[DFT (r2SCAN)] substitutional In on the Si site at the C49-TiSi2(010)/Si(001) interface, sheet concentration of 1.69×10¹⁴ atoms/cm² (remark: a nearly equal site gives another shift; the contact is strongly strained; an idealized interface; this method failed its lab check): site energy w.r.t. the main interface site (substitutional, bulk-like Si) = 1.11 eV, substitutional dopant energy in the sixth silicon atomic layer from the interface, referenced to the primary interface site = 1.08 eV, energy difference ΔE (substitutional site in the 3rd Si atomic plane minus main interfacial site) = 0.68 eV, E_rel (substitutional, Si atomic layer 2, main interface site = 0) = 0.18 eV, energy on the substitutional site in the first atomic layer of Si relative to the main interface site = 0.00 eV, dopant energy at an Si lattice site in layer 1 of C49-TiSi2, with the main interface site as zero = 0.02 eV
[hybrid DFT (HSE06)] O as an interstitial at the interface of CoSi2(111) on Si(111), type A, 1.95×10¹⁴ per cm² (remark: the contact is strongly strained; a lone dopant may differ; an idealized interface; the same calculation in r2SCAN failed its lab check): relative energy of an interstitial in bulk silicon (main interface site as zero) = 0.37 eV, energy of an interstitial at the interface relative to the main interface site = 0.00 eV, energy of an interstitial in bulk CoSi2 relative to the main interface site = 1.53 eV
[DFT (r2SCAN)] P impurity on a mixed (Ge,Si) site at the interface between PtSi(110) and Si0.5Ge0.5(111), sheet concentration of 1.25×10¹⁴ atoms/cm² (remark: a lone dopant may differ; an idealized interface; this method failed its lab check): energy with respect to the main interfacial site when replacing silicon in the first atomic layer of PtSi = 0.00 eV, energy for Si-site substitution in the PtSi interior with respect to the main interfacial site = 1.86 eV
[DFT (r2SCAN)] C54-TiSi2(111)/Si(001) interface with B substituted for Si, sheet concentration of 1.12×10¹⁴ atoms/cm² (remark: another sort of site lies lower; a lone dopant may differ; an idealized interface; this method failed its lab check): site energy w.r.t. the main interface site (substitutional, bulk-like Si) = 1.24 eV, substitutional impurity energy in the seventh atomic plane of silicon, referenced to the principal interface site = 1.05 eV, energy difference ΔE (substitutional site in the 3rd Si atomic plane minus main interfacial site) = 0.57 eV, E_rel (substitutional, Si atomic layer 2, main interface site = 0) = 0.51 eV, energy on the substitutional site in the first atomic layer of Si relative to the main interface site = 0.00 eV, total-energy difference for the dopant on an Si site in the first atomic plane of C54-phase TiSi2, referenced to the main interface site = 0.49 eV
[hybrid DFT (HSE06)] Si0.5Ge0.5 on (110) Si with As substitution for either Ge or Si at the interface, sheet concentration of 1.19×10¹⁴ atoms/cm² (remark: the alloy is an ordered stand-in): site energy w.r.t. the main interface site (substitutional, bulk-like Si) = -0.01 eV, energy difference ΔE (substitutional site in the 3rd Si atomic plane minus main interfacial site) = 0.01 eV, E_rel (substitutional, Si atomic layer 2, main interface site = 0) = 0.00 eV, energy for Ge-site substitution in the Si0.5Ge0.5 interior with respect to the main interfacial site = 0.00 eV
[hybrid DFT (HSE06)] Pt impurity at the Mo site of the MoSi2(001)/Si(110) heterointerface, sheet concentration of 1.59×10¹⁴ atoms/cm² (remark: the contact is strongly strained; a lone dopant may differ; an idealized interface; the same calculation in r2SCAN failed its lab check): E_rel (substitutional, Si atomic layer 2, main interface site = 0) = 0.45 eV, ΔE (substituting for Mo in MoSi2 atomic layer 2, relative to the main interface site) = 0.00 eV, energy for Mo-site substitution in the MoSi2 interior with respect to the main interfacial site = 1.56 eV
[hybrid DFT (HSE06)] substitutional Te impurity (Ge or Si site) at the Ge-on-Si(001) interface, sheet concentration of 1.69×10¹⁴ atoms/cm²: site energy w.r.t. the main interface site (substitutional, bulk-like Si) = -0.01 eV, energy difference ΔE (substitutional site in the 3rd Si atomic plane minus main interfacial site) = 0.00 eV, E_rel (substitutional, Si atomic layer 2, main interface site = 0) = 0.02 eV, site energy w.r.t. the main interface site (substitutional, bulk-like Ge) = 0.09 eV
[DFT (r2SCAN)] boron impurity replacing silicon at the interface between β-phase Si3N4 and Si(111), sheet concentration of 1.95×10¹⁴ atoms/cm² (remark: another sort of site lies lower; a nearly equal site gives another shift; an idealized interface; this method failed its lab check): site energy w.r.t. the main interface site (substitutional, bulk-like Si) = 0.13 eV, substitutional dopant energy in the sixth silicon atomic layer from the interface, referenced to the primary interface site = 0.10 eV, energy difference ΔE (substitutional site in the 3rd Si atomic plane minus main interfacial site) = 0.00 eV, E_rel (substitutional, Si atomic layer 2, main interface site = 0) = 0.01 eV, energy on the substitutional site in the first atomic layer of Si relative to the main interface site = 0.05 eV, relative energy of a dopant substituting for N in bulk beta-Si3N4 (main interface site = 0) = 1.37 eV
[hybrid DFT (HSE06)] substitutional C impurity (Ge or Si site) at the Ge-on-Si(001) interface, sheet concentration of 1.69×10¹⁴ atoms/cm²: site energy w.r.t. the main interface site (substitutional, bulk-like Si) = 0.04 eV, energy difference ΔE (substitutional site in the 3rd Si atomic plane minus main interfacial site) = 0.01 eV, E_rel (substitutional, Si atomic layer 2, main interface site = 0) = 0.00 eV, site energy w.r.t. the main interface site (substitutional, bulk-like Ge) = 0.39 eV
[hybrid DFT (HSE06)] Zr substituting for Pt at the PtSi(110)/Si0.5Ge0.5(111) interface, sheet concentration of 1.25×10¹⁴ atoms/cm² (remark: another sort of site lies lower; an idealized interface; the same calculation in r2SCAN failed its lab check): energy to move the dopant from the main interface site to the Si site in the third atomic layer of PtSi = -0.79 eV, energy of the Pt-site substitutional defect in the fourth atomic layer on the PtSi side, relative to the primary interface site = 0.00 eV, energy for Pt-site substitution in the PtSi interior with respect to the main interfacial site = 0.76 eV